Simulation summary

thallium mercury selenide Tl2Hg3Se4 (C2/c, #15), neutral V_Tl, 36-atom cell by DFT (r2SCAN) → avg. 1NN radial relaxation around the defect (+ outward, − inward) 0.061 Å, maximum atomic displacement in the host lattice 0.219 Å
Sr4Sb2N, slab model of the (100) surface, about 10 Å thick (on the ordered crystal's own axes), with As for the outermost Sb by AM05 (remark: doubtful) → workfunction 2.4 eV
HgSe (Pmn21), (100) surface, 3.9 Å film by hybrid DFT (HSE06) → nearest-neighbor distance averaged over all atoms 2.564 Å, film thickness t from the outermost nuclear positions 2.412 Å, shortest nearest-neighbor distance 2.564 Å
Mg5Ni (P4/mmm), (110) surface, 8.8 Å film by r²SCAN+rVV10 → N(E) within ~0.2 eV of E_F 0.523 states/eV per atom